r2SCAN gives cubic AgCaCoH6 (space group F-43m, no. 216) a mean electron effective mass of 0.76 electron masses.

r2SCAN gives Pb3SnS4 (space group R-3m) (on the lattice of Pb3SnSe4) (remark: without LO-TO splitting) a highest zone-center phonon frequency of 211 cm⁻¹.

r2SCAN gives cubic MgTaRh2 (space group Fm-3m, no. 225) a density of states within about 0.2 eV of the Fermi level of 0.717 states/eV per atom and a mean Fermi velocity of 3.351 10⁵ m/s.

HSE06 gives monoclinic YScGe2O7 (space group C2, no. 5) (-1.6% (001) biaxial strain) a calculated smallest direct gap of 6.116 eV, an energy relative to the unstrained cell of 4.361 meV/atom and a mean in-plane stress, positive in tension of -3.369 GPa.

r2SCAN predicts that AlB4N5 (space group I-4m2) has a hole mass (harmonic mean over directions) of 0.936 m_e.

PBEsol gives tetragonal Ni2AgGe (space group P4/mmm, no. 123) a volume of 13 Å³ per atom.

PET-OMAD-S (machine-learned potential) gives trigonal BaScAu2Ga2 (space group P-3m1, no. 164) (remark: without LO-TO splitting) a highest zone-center phonon frequency of 207 cm⁻¹.

PET-OMAD-S (machine-learned potential) gives orthorhombic Y2RhGe (space group Amm2, no. 38) (at the lattice parameters of Y2AuGe) a lowest optical phonon at the zone centre (negative if imaginary) of 96.35 cm⁻¹.

MACE-MPA-0 (machine-learned potential) predicts that tetragonal TiPt6Pd (space group P4/mmm, no. 123) (+1% (001) biaxial strain) has a lowest optical phonon at the zone centre (negative if imaginary) of 79.20 cm⁻¹.

r²SCAN+SOC gives monoclinic Ca2PdSn3 (space group Cm, no. 8) a formation energy of -0.7 eV per atom.

SevenNet-0 (machine-learned potential) gives Sn2AsS (space group R-3m) an elastic constant C44 of 31.33 GPa, a Poisson's ratio (Hill average) of 0.290, a longitudinal speed of sound in a polycrystal of 3.535 km/s, a transverse speed of sound in a polycrystal of 1.922 km/s and an elastic Debye temperature of 220.1 K.

PBEsol predicts that trigonal CaLaAuCu (space group P3m1, no. 156) has a resistivity at 300 K of 53 μΩ cm.

PBEsol predicts that V3Zn6Al2Ga (space group C2/m) has a volume of 14 Å³ per atom.

HSE06 predicts that NbCrCo (space group Imma) (at 12 GPa) has a lowest optical phonon at the zone centre (negative if imaginary) of -101.0 cm⁻¹.

PBEsol gives triclinic RbTlSiSe3 (space group P1, no. 1) a mean electron effective mass of 0.62 electron masses.

PET-MAD-S 1.6 (machine-learned potential) predicts that orthorhombic Ti3WRu4 (space group Pmmm, no. 47) has a bulk modulus of 176 GPa.